Calculated properties

hexagonal ordered Si0.5Ge0.5 (P6_3/mmc) | DFT (LDA) | formation energy: 0.35 eV per atom
cubic TmFe2In (Fm-3m) | DFT-PBEsol | formation energy: 0.14 eV per atom
cubic LaAlO3 (Pm-3m) | DFT-PBE | formation energy: -3.31 eV per atom; vs observed: LaAlO3 (perovskite, R-3c): formation enthalpy -1801.6 kJ/mol (298 K)
tetragonal NbNi2In (P4/mmm) | DFT-PBEsol | formation energy: -0.16 eV per atom
trigonal ZrMoN2 (P-3m1) | r²SCAN+rVV10 | formation energy: -1.06 eV per atom
orthorhombic NbCo2NiSi2 (Pmn2_1) | DFT-PBE | formation energy: -0.53 eV per atom
alpha-BeO | PBEsol+D3(BJ) | formation energy: -2.86 eV per atom; vs observed: formation enthalpy -610.9 kJ/mol, or -3.166 eV/atom (hexagonal, 293 K)
AlTaSe4 (P-6m2) | DFT-PBE (remark: doubtful: it includes the strain energy of another functional's geometry) | formation energy: -0.55 eV per atom
tetragonal LiBiTi2O6 (P4/mmm) | DFT (LDA) (remark: doubtful: it includes the strain energy of another functional's geometry) | formation energy: -2.71 eV per atom
trigonal SnSi3C2Ge2 (P3m1) | DFT-PBEsol (remark: doubtful: it includes the strain energy of another functional's geometry) | formation energy: 0.15 eV per atom
Al3InN4 (Cmmm) | DFT (LDA) | formation energy: -1.10 eV per atom
tetragonal Zn4SnSiO8 (I-4) | DFT-r2SCAN (remark: doubtful: it includes the strain energy of another functional's geometry) | formation energy: -1.92 eV per atom
Pt2PdCoSi4 (Pm) | revTPSS (remark: doubtful: it includes the strain energy of another functional's geometry) | formation energy: -0.67 eV per atom
trigonal NbSiC2 (P3m1) | DFT-PBEsol | formation energy: 0.03 eV per atom
rhombohedral Cd4Mg3SeTe6 (R3m) | PET-MAD-S 1.6 (machine-learned potential) | formation energy: -0.82 eV per atom
FeZnTi2O6 (P1) | PBE+U | formation energy: -2.76 eV per atom
trigonal AgInSe2 (P3m1) | PET-OMat-S (machine-learned potential) | formation energy: -0.36 eV per atom; vs observed: AgInSe2 (I-42d): formation enthalpy -241.8 kJ/mol
orthorhombic Al2In2PAs2Sb (Pmm2) | DFT-PBE | formation energy: -0.29 eV per atom
orthorhombic Pb4C3Ge (Pmm2) | DFT (LDA) (remark: doubtful: it includes the strain energy of another functional's geometry) | formation energy: 1.14 eV per atom
NbTaTi6Si8 (Pmm2) | SevenNet-l3i5 (machine-learned potential) | formation energy: -0.48 eV per atom
cubic Ba2RuSnO6 (Fm-3m) | DFT-PBEsol | formation energy: -2.03 eV per atom
hexagonal ordered In0.5Ga0.5Te (P-6m2) | PBEsol+D3 (remark: doubtful: it includes the strain energy of another functional's geometry) | formation energy: -0.28 eV per atom
orthorhombic Cs2PbO3 (Cmcm) | SevenNet-0 (machine-learned potential) | formation energy: -1.23 eV per atom
monoclinic CsO3Cl (P2_1/m) | MACE-MPA-0 (machine-learned potential) | formation energy: -0.94 eV per atom; vs observed: CsO3Cl (R3m): formation enthalpy -412 kJ/mol (298.15 K)
monoclinic InGa3PAs3 (Pm) | SevenNet-l3i5 (machine-learned potential) | formation energy: -0.32 eV per atom
orthorhombic Zr3GeO8 (Pmmm) | DFT-PBE | formation energy: -2.89 eV per atom
orthorhombic ordered Hf0.5Zr0.5O2 (Pmmn) | DFT-r2SCAN (remark: doubtful: it includes the strain energy of another functional's geometry) | formation energy: -3.82 eV per atom
orthorhombic Zn3Ge3P4F4 (Imm2) | SevenNet-l3i5 (machine-learned potential) | formation energy: -0.79 eV per atom
monoclinic CaMnSi3O8 (Pc) | PBE+U | formation energy: -3.13 eV per atom
tetragonal BaFe2SnO6 (P4/mmm) | DFT-PBEsol | formation energy: -1.61 eV per atom
trigonal Ga4TeSeS2 (P3m1) | MACE-MPA-0+D3(BJ) (machine-learned potential) | formation energy: -0.56 eV per atom
orthorhombic Lu2RuCoC2 (Pmmm) | DFT-PBE | formation energy: -0.31 eV per atom